First-principles data

crystal, symmetry, case, theory, Bader charge of B (on the site beside 3 N) [e], Bader charge of N (on the site beside 3 B) [e]
BN, "P6_3/mmc, no. 194", layered hexagonal structure, r2SCAN+rVV10, 2.28, -2.28